DFT results

Within r²SCAN+rVV10, the Cmcm Hf<sub>3</sub>AlN(021)/I-42d AgAlS<sub>2</sub>(101) interface (remark: this method failed a lab check: work of separation) is found to have a separation work of 2.44 J m-2. the P4<sub>2</sub>/mnm IrO<sub>2</sub>(110)/Pm-3m Mg<sub>3</sub>NF<sub>3</sub>(100) interface was studied in r²SCAN+rVV10 (remark: this method failed a lab check: work of separation), where its separation work equals 1.63 J m-2. the F-43m InP(111)B/R-3m Sb<sub>2</sub>Te<sub>3</sub>(0001) interface was studied in r²SCAN+rVV10, where its separation work equals 0.393 J m-2, its minimum interfacial distance equals 3.23 Å and its interfacial dipole energy equals 0.310 eV. the Pnnm OsSb<sub>2</sub>(110)/P6<sub>3</sub>/mmc MoSe<sub>2</sub>(0001) interface, coincidence cell 2 was studied in r²SCAN+rVV10, where its separation work equals 0.385 J m-2, its minimum interfacial distance equals 3.32 Å and its interfacial dipole energy equals -0.163 eV. the Fm-3m Co<sub>2</sub>MnSi(110)/P4/mcc NbTe<sub>4</sub>(110) interface was studied in r²SCAN+rVV10, where its separation work equals 1.69 J m-2, its minimum interfacial distance equals 2.49 Å and its Φ(film) − Φ(substrate) equals 0.823 eV. Within r²SCAN+rVV10, Fd-3m Ge(111) on P63/mmc BN(0001) is found to have a separation work of 0.269 J m-2, a minimum interfacial distance of 3.37 Å and an interfacial dipole energy of 0.538 eV. F-43m SiC(100) on Pm-3m Ca3SnO(100) was studied in r²SCAN+rVV10, where its separation work equals 2.47 J m-2, its minimum interfacial distance equals 1.60 Å and its interfacial dipole energy equals 3.43 eV. the Pm-3m TmIn<sub>3</sub>(110)/Im-3m Nb(110) interface was studied in r²SCAN+rVV10, where its separation work equals 2.89 J m-2, its minimum interfacial distance equals 2.84 Å and its Φ(film) − Φ(substrate) equals -0.585 eV. the I-42d AgInTe<sub>2</sub>(110)/P-4m2 InGaSb<sub>2</sub>(100) [zincblende (110)] interface was studied in r²SCAN+rVV10, where its separation work equals 0.947 J m-2, its minimum interfacial distance equals 2.68 Å and its interfacial dipole energy equals 0.233 eV. I4/m Ti4O5(001) on Fm-3m Cu(100), fit 2 was studied in r²SCAN+rVV10, where its separation work equals 2.00 J m-2, its minimum interfacial distance equals 2.31 Å and its Φ(film) − Φ(substrate) equals -2.55 eV. I41/amd ZrSiO4(100) on F-43m ZnTe(110) was studied in r²SCAN+rVV10, where its separation work equals 0.725 J m-2, its minimum interfacial distance equals 2.04 Å and its interfacial dipole energy equals -0.189 eV. Within r²SCAN+rVV10, P63mc BeO(11-20) on P-6m2 GaSe(0001) is found to have a separation work of 0.304 J m-2, a minimum interfacial distance of 3.11 Å and an interfacial dipole energy of 0.0825 eV. the Im-3m Na(110)/P6/mmm HfB<sub>2</sub>(11-20) interface, coincidence cell 3 was studied in r²SCAN+rVV10, where its separation work equals 1.73 J m-2, its minimum interfacial distance equals 2.68 Å and its Φ(film) − Φ(substrate) equals -1.59 eV. the Pna2<sub>1</sub> MgSiN<sub>2</sub>(100)/Pm-3m Ca<sub>3</sub>BiN(100) interface was studied in r²SCAN+rVV10, where its separation work equals 1.59 J m-2, its minimum interfacial distance equals 1.73 Å and its interfacial dipole energy equals 0.622 eV. Within r²SCAN+rVV10, the R-3m RbTmS<sub>2</sub>(10-14)/Pm-3m KZnF<sub>3</sub>(110) interface is found to have a separation work of 0.523 J m-2, a minimum interfacial distance of 2.20 Å and an interfacial dipole energy of 0.116 eV. Within r²SCAN+rVV10, the Fm-3m CaTe(100)/Fd-3m Ag<sub>2</sub>MoO<sub>4</sub>(110) interface, coincidence cell 2 is found to have a separation work of 1.01 J m-2, a minimum interfacial distance of 2.28 Å and an interfacial dipole energy of -1.12 eV. the Fm-3m PbSe(100)/I4/mmm Ca<sub>4</sub>P<sub>2</sub>O(001) interface was studied in r²SCAN+rVV10, where its separation work equals 1.17 J m-2, its minimum interfacial distance equals 2.77 Å and its interfacial dipole energy equals 1.42 eV. Within r²SCAN+rVV10, the Pnma CaSnO<sub>3</sub>(010)/Pa-3 SrN<sub>2</sub>O<sub>6</sub>(100) interface is found to have a separation work of 0.792 J m-2, a minimum interfacial distance of 2.24 Å and an interfacial dipole energy of -0.760 eV. Within r²SCAN+rVV10, the P-3m1 MgCl<sub>2</sub>(0001)/P4<sub>2</sub>/nmc HfO<sub>2</sub>(101) interface is found to have a separation work of 0.343 J m-2, a minimum interfacial distance of 3.21 Å and an interfacial dipole energy of -0.635 eV. the Fd-3m Mg<sub>2</sub>GeO<sub>4</sub>(110)/Fd-3m MgAl<sub>2</sub>O<sub>4</sub>(110) interface was studied in r²SCAN+rVV10, where its separation work equals 4.60 J m-2, its minimum interfacial distance equals 1.76 Å and its interfacial dipole energy equals 0.423 eV. the I4/mmm Mn<sub>2</sub>Au(001)/Pnma Ca<sub>2</sub>Si(100) interface was studied in r²SCAN+rVV10 (remark: this method failed a lab check: work of separation), where its separation work equals 1.66 J m-2. Within r²SCAN+rVV10, the Fm-3m Na<sub>2</sub>O(110)/I-42d CuGaS<sub>2</sub>(110) interface is found to have a separation work of 1.51 J m-2, a minimum interfacial distance of 1.88 Å and an interfacial dipole energy of -3.22 eV. Within r²SCAN+rVV10, the Pnma BaCu<sub>2</sub>Se<sub>2</sub>(001)/F-43m AlSb(110) interface is found to have a separation work of 0.861 J m-2, a minimum interfacial distance of 2.42 Å and an interfacial dipole energy of 0.313 eV. Within r²SCAN+rVV10, the P4/nmm SrHCl(001)/I4/mmm La<sub>2</sub>O<sub>2</sub>Te(101) interface is found to have a separation work of 0.328 J m-2, a minimum interfacial distance of 3.05 Å and an interfacial dipole energy of 0.220 eV. Fm-3m CaS(100) on Fd-3m Si(100) was studied in r²SCAN+rVV10, where its separation work equals 1.11 J m-2, its minimum interfacial distance equals 2.34 Å and its interfacial dipole energy equals -2.22 eV. Within r²SCAN+rVV10, the P6<sub>3</sub>/mmc PtSn(10-11)/Fm-3m CsH(100) interface (remark: this method failed a lab check: work of separation) is found to have a separation work of 1.34 J m-2. the P4<sub>2</sub>/mnm V<sub>8</sub>N(100)/R-3m Ba<sub>2</sub>NF(10-14) interface was studied in r²SCAN+rVV10 (remark: this method failed a lab check: work of separation), where its separation work equals 2.06 J m-2. Within r²SCAN+rVV10, the P-3m1 PtSe<sub>2</sub>(0001)/P4/mmm TiAl(001) interface, coincidence cell 3 is found to have a separation work of 3.05 J m-2, a minimum interfacial distance of 2.44 Å and a Φ(film) − Φ(substrate) of 0.222 eV. Within r²SCAN+rVV10, the Rh(001)/baddeleyite-type ZrO<sub>2</sub>(−111) interface (remark: this method failed a lab check: a work of adhesion's change between two substrates) is found to have an ideal work of separation (W<sub>sep</sub>) of 1.65 J m-2, a work of adhesion (capped at twice the metal surface energy) of 1.65 J m-2 and a contact angle of 118 °. Within r²SCAN+rVV10, Pm-3m LaZn(111) on Pnma Cr3C(010) is found to have a separation work of 3.77 J m-2, a minimum interfacial distance of 2.40 Å and a Φ(film) − Φ(substrate) of -1.14 eV. Within r²SCAN+rVV10, Fd-3m Gd2Ti2O7(110) on Pm-3m BaSnO3(110) is found to have a separation work of 1.44 J m-2, a minimum interfacial distance of 1.82 Å and an interfacial dipole energy of -0.622 eV. P42/ncm AuI(001) on Pn-3m Cu2O(111) was studied in r²SCAN+rVV10, where its separation work equals 0.433 J m-2, its minimum interfacial distance equals 2.59 Å and its interfacial dipole energy equals -0.699 eV.